DFT results

We ran DFT (LDA) on KNaPb7 [P3m1] and found that its density of states within about 0.4 eV of the Fermi level is 0.483 states/eV per atom.
We ran DFT (PBE) on AlB2-type MnB₂ and found that its density of states within about 0.4 eV of the Fermi level is 0.252 states/eV per atom and its largest spin moment on one atom is 2.346 μB. Experiment gives MnB2 (P6/mmm) an ordered moment of 2.6 μB (for Mn, 77 K).
When a Bi-on-Mo substitution (site 1 of 2) in Ta₂Mo₂CN₃ [#156] (doped with 12.5% bismuth) is calculated with DFT (PBEsol), the density of states within about 0.4 eV of the Fermi level is 0.396 states/eV per atom.
We ran DFT (PBEsol) on a neutral Zr vacancy in HfZr2N3 [I4/mmm] (30-atom cell) and found that its density of states within about 0.4 eV of the Fermi level is 0.247 states/eV per atom.
We ran r²SCAN+D3(BJ) on Pt₄SSe₇ [#6] and found that its density of states within about 0.4 eV of the Fermi level is 0.196 states/eV per atom.
When PdFe [R-3m] is calculated with DFT (PBE), the density of states within about 0.4 eV of the Fermi level is 0.970 states/eV per atom, the spin polarisation near the Fermi level is -68.05 % and the largest spin moment on one atom is 2.932 μB. As measured, PdFe (CuAu (L1_0) type, ordered, P4/mmm) has an ordered moment of 2.9 μB (for Fe, extrapolated to 0 K, neutron diffraction and magnetization).
When LiOsO₃ [#167] is calculated with DFT (LDA), the density of states within about 0.4 eV of the Fermi level is 0.565 states/eV per atom.
We ran PBE+D2 on a Ti-on-Mo substitution (6-fold site) in Nb₃Mo₃Al₂C₄ [#164] (doped with 16.7% titanium) and found that its density of states within about 0.4 eV of the Fermi level is 0.440 states/eV per atom.